| Formula | Space group | Case | measured | Theory | Remark | Result |
|---|---|---|---|---|---|---|
| SnNd3N | No. 221 | - | - | AM05+U+SOC | - | density of electronic states g(E) within roughly 0.2 eV on either side of the Fermi level 0.590 states/eV per atom; largest atomic spin magnetic moment 2.901 μB; largest orbital moment magnitude on any atom 3.088 μB |
| Mo2Si | No. 140 | +5.4% [100]/[001] shear strain | - | PBEsol | - | density of electronic states g(E) within roughly 0.2 eV on either side of the Fermi level 0.799 states/eV per atom; strain energy 19.09 meV atom⁻¹; tangential stress 7.929 GPa |
| C38-type AlMnGe | - | (110) plane strained biaxially by +2%, remaining dimensions unchanged | unstrained AlMnGe (Cu2Sb type, P4/nmm): ordered moment 1.7 μB (for Mn, M(I) site) | r2SCAN | - | density of electronic states g(E) within roughly 0.2 eV on either side of the Fermi level 0.384 states/eV per atom; spin polarization P close to the Fermi level 37.53 %; largest atomic spin magnetic moment 2.783 μB; strain energy 10.23 meV atom⁻¹; avg. in-plane stress (+ = tension) 5.003 GPa |
| Al2CuTa3 | No. 6 | - | - | r2SCAN | - | density of electronic states g(E) within roughly 0.2 eV on either side of the Fermi level 0.539 states/eV per atom; direction-averaged ωp 3.379 eV; orientationally averaged ρλ figure of merit 17.00 10⁻¹⁶ Ω m² |
| Al2Sr | No. 191 | - | - | PBEsol | - | density of electronic states g(E) within roughly 0.2 eV on either side of the Fermi level 0.532 states/eV per atom; average Fermi velocity 6.288 10⁵ m/s; direction-averaged ωp 4.936 eV; intraband plasma frequency ωp (E ∥ ab) 4.183 eV; intraband plasma frequency ωp (E ∥ c) 6.173 eV; orientationally averaged ρλ figure of merit 13.80 10⁻¹⁶ Ω m² |
| Pd3CaB | No. 99 | +3% [001]/[110] shear strain | - | mBEEF | - | density of electronic states g(E) within roughly 0.2 eV on either side of the Fermi level 0.385 states/eV per atom; strain energy 0.653 meV atom⁻¹; tangential stress 0.415 GPa |
| Zr2VMo | Fm-3m | - | - | BEEF-vdW | not the ground state | density of electronic states g(E) within roughly 0.2 eV on either side of the Fermi level 1.177 states/eV per atom; average Fermi velocity 3.833 10⁵ m/s; spin polarization P close to the Fermi level -4.67 %; G_VRH 39.37 GPa; modulus of elasticity (Hill average) 106.9 GPa; C11 188.3 GPa |
| Rh2MgSrGe2 | No. 164 | fixed CaMgRh2Ge2 cell | - | PBEsol | - | density of electronic states g(E) within roughly 0.2 eV on either side of the Fermi level 0.521 states/eV per atom; direction-averaged ωp 4.763 eV; intraband plasma frequency ωp (E ∥ ab) 5.390 eV; intraband plasma frequency ωp (E ∥ c) 3.156 eV; orientationally averaged ρλ figure of merit 12.89 10⁻¹⁶ Ω m²; basal-plane ρλ 10.63 10⁻¹⁶ Ω m² |